Computed values

Q: What does r2SCAN give for the interface between NiSi2 and Si(111), with B segregation?
A: The interface energy is 0.68 J/m².